Simulation summary

1. AgSeO3, isolated sheet: PBEsol density of states within about 0.4 eV of the Fermi energy 0.434 states/eV per atom
2. tetragonal CaPd4Bi2 (P42/mnm), (1 0 0) surface, 8.0 Å thick film: WC (remark: doubtful: it includes the strain energy of another functional's geometry) surface energy γ 0.89 J/m^2
3. tetragonal ScFeCo2C (P4/mmm), Ni_{Co} center, 1-in-12 replacement: PBEsol unit-cell parameter a 3.763 Å, cell length c 3.776 Å, mean dopant-site bond length (CN = 2) 1.889 Å, lattice volume change on a per-atom basis 0.153 %
4. monoclinic LaAg5Zn7 (C2), (1 0 0) surface, 9.1 Å thick film: PBEsol surface energy γ 1.16 J/m^2
5. monoclinic ordered NaLuSe1.25S0.75 (Cm): PBEsol average volume per atom 23.0 Å3/atom
6. In6GaN7 (R-3): r2SCAN unit-cell parameter a 8.604 Å, cell length c 7.974 Å
7. spinel ZnAl2Se4: PBEsol incompressibility 74 GPa; vs lab value: ZnAl2Se4 (defect chalcopyrite, I-4): bulk modulus 43.7 GPa (second-order Birch-Murnaghan fit, high-pressure X-ray diffraction)
8. Rh (Fm-3m), Mo substituting for Rh, 1 in 27: LDA (remark: doubtful: it includes the strain energy of another functional's geometry) substitutional energy -1.27 eV